Calculated properties

RPBE on rescaled rev-vdW-DF2 geometries run on subsurface interstitial S under the ferromagnetic Ni(100) surface, 1.8 S atoms/nm², most stable site 2.15 to 4.3 Å deep (remark: the same calculation in rev-vdW-DF2 missed its lab check on pure metals; a host atom moved far off its site) finished: absorption energy (S taken from gaseous H2S minus H2, negative if exothermic) = 1.75 eV, energy relative to S on the surface = 3.99 eV